{"compound": "diffusion of C interstitials along the Σ5 (210) symmetric tilt boundary with [001] tilt axis in CsCl-type RuAl", "method": "DFT-PBEsol", "remark": "not checked against measurements", "segregation energy referenced to the identical defect in bulk RuAl (negative values favor segregation) [eV]": -0.67}